Calculated properties

HSE06 hybrid DFT gives the (110) tetragonal BeGeSb2 surface [I-42d, #122] (thickness t = 8.2 Å) a calculated band gap of 0.46 eV.

HSE06 hybrid DFT predicts that monoclinic Sn4Si2Ge5N [Cm, #8] (near pair) has a density of states within about 0.4 eV of the Fermi energy of 0.109 states/eV per atom.

r2SCAN meta-GGA predicts that the (11-20) hexagonal Ba2TlPCl2 surface [P-6m2, #187] (thickness t = 6.6 Å) has an E_surf of 0.44 J m-2.

HSE06 hybrid DFT gives the (11-20) rhombohedral RbCaCl3 surface [R3c, #161] (thickness t = 7.5 Å) an ionization potential (IP) of 7.87 eV.

DFT (PBEsol) predicts that tin-site indium (site 6 of 6) in monoclinic Sn3Ge2 [Cm, #8] (substituted fraction x = 1/18) has a substitution energy E_sub of 0.07 eV.

DFT (PBEsol) predicts that tetragonal TiPtNiZn [I-4m2, #119] has a calculated band gap of 0.00 eV.

r2SCAN meta-GGA gives the (11-20) trigonal Zn3S2Se surface [P3m1, #156] (thickness t = 5.8 Å) an E_surf of 0.52 J m-2.

DFT (PBEsol) predicts that the (010) surface of Hf3BSe3 [P21/m] (3.6 Å film) has a density of states within about 0.2 eV of the Fermi energy of 0.373 states/eV per atom.